DFT results

crystal, symmetry, theory, remark, mixing enthalpy with respect to R-3m BaPb3 and R-3m BaGe3 [meV atom⁻¹]
Pb2Ba3Ge7, C2/m, PET-OMAD-S (machine-learned potential), doubtful: the cell and its end members may not have kept one structure, 65.05